We ran PBE on Zr3NbC4 (#166) ((0001) biaxial strain, ε_∥ = +1%, ε_⊥ = 0) and found that its computed VBM–CBM gap is 0.00 eV.

We ran RPBE on TaNb2AsO10 (Pm) (at 2.5 GPa) and found that its computed VBM–CBM gap is 1.13 eV.

We ran PBEsol on GeSi5C6 (#156) (uniaxial [11-20] strain of -1.5%) and found that its mean atomic volume is 10.5 Å3/atom.

When InAs (indium arsenide) (#205) is calculated with PBEsol, the K_0 is 55 GPa. In experiments on InAs (F-43m), the bulk modulus is 57.2 GPa.

When InTaSe4 (#65) (at the lattice parameters of BiTaSe4) is calculated with PBEsol, the DOS within ~0.2 eV of E_F is 0.253 states/eV per atom.

We ran PBE on Lu3Mn3Ga2Si (#174) (magnetic ordering: ferromagnetic) and found that its DOS within ~0.4 eV of E_F is 0.884 states/eV per atom, its spin polarization near the Fermi level is -39.86 % and its maximum local spin moment is 2.653 μB.

When BaMgCd2O4 (#123) is calculated with MACE-MPA-0 (machine-learned potential), the enthalpy of formation is -1.54 eV/atom.

When chalcopyrite beryllium silicon nitride (+1.6% strain along [001], no Poisson relaxation) is calculated with PBEsol, the mean nearest-neighbour (NN) spacing is 1.760 Å, the shortest Be nearest-neighbour distance is 1.777 Å and the distance from beryllium to the furthest atom in its first coordination sphere is 1.777 Å.

When ordered InSe0.75S0.25 (#156) is calculated with PBE+D3, the orientationally averaged effective hole mass (harmonic average) is 0.142 m_e.

We ran PBEsol on WMo (R-3m) (at 6 GPa) and found that its cell parameter a is 2.945 Å, its lattice constant c is 12.43 Å, its volumetric mass density is 14.93 g cm⁻³, its mean nearest-neighbour (NN) spacing is 2.680 Å, its shortest W nearest-neighbour distance is 2.680 Å and its distance from tungsten to the furthest atom in its first coordination sphere is 2.945 Å.

We ran revTPSS on ordered Mg0.25Zn0.75O (#6) (remark: doubtful: it includes the strain energy of another functional's geometry) and found that its enthalpy of formation is -1.69 eV/atom.

When Sr2PbTiO6 (P4mm) (+3% shear strain between [110] and [001]) is calculated with mBJ, the orientationally averaged effective hole mass (harmonic average) is 1.504 m_e.

When a sheet of HfZrSn2Se8 (+2.4% uniaxial strain along a shortest lattice vector, other dimensions held) is calculated with HSE06, the computed VBM–CBM gap is 0.33 eV.

We ran PBE+D3(BJ) on ordered GaTe0.5Se0.5 (#164) and found that its volumetric mass density is 5.276 g cm⁻³ and its mean nearest-neighbour (NN) spacing is 2.511 Å.

When BiAsSeTe2 (R3m) is calculated with PBE+D3(BJ), the frequency of the lowest Γ-point optical mode (negative values denote imaginary frequencies) is 47.09 cm-1.

When ZrSiO4 (zirconium silicate) (#216) (at the lattice parameters of GeSiO4) is calculated with LDA, the second-order elastic constant C11 is 208.2 GPa, the second-order elastic constant C12 is 263.1 GPa and the second-order elastic constant C44 is -94.40 GPa.

We ran optB88-vdW on ThOs2Si2 (#139) and found that its DOS within ~0.2 eV of E_F is 0.521 states/eV per atom.

We ran PBEsol on ScInO3 (#161) (-1% biaxial strain parallel to (10-10)) and found that its strain-induced change in total energy is 1.933 meV per atom and its average in-plane stress (σ_xx + σ_yy)/2 (tensile > 0) is -2.551 GPa.

When ScZnTlC2 (#115) (pressure: 20 GPa) is calculated with PBE, the mean atomic volume is 14.1 Å3/atom.

When TiTaC2 (Pmm2) is calculated with PBEsol, the enthalpy of formation is -0.20 eV/atom.

When GaAl2N3 (#71) (uniaxial [100] strain of -0.8%) is calculated with LDA, the electron band mass is 0.38 m_e.

We ran PBE on CdBeSeTe (P3m1) and found that its mean atomic volume is 26.0 Å3/atom.

When ordered GaP0.75As0.25 (#38) (+2.25% strain along [100], no Poisson relaxation) is calculated with LDA, the strain-induced change in total energy is 4.827 meV per atom and the σ_uniaxial (tensile > 0) is 3.506 GPa.

We ran HSE06@PBE on ordered Al0.25Ga0.75BNP (#187) (+1% biaxial strain parallel to (0001)) and found that its computed VBM–CBM gap is 0.60 eV.